Calculated properties

| formula | space group | system | method | result |
|---|---|---|---|---|
| orthorhombic Co1 Ni3 Si8 | Cmmm | +3% uniaxial deformation along [001] | GFN1-xTB (tight binding) | cell volume per atom 14.6 Å^3/atom |
| rhombohedral Al1 Ga2 N5 Y2 | R3m | - | DFT (LDA) | cell volume per atom 10.9 Å^3/atom |
| cubic cesium silver bismuth bromide | Fm-3m | -2.25% uniaxial deformation along [111] | DFT-PBEsol | cell volume per atom 34.8 Å^3/atom |
| tetragonal Mg1 Mn3 S4 | P-4m2 | - | DFT-PBEsol | magnetization M 0.00 μ_B/atom |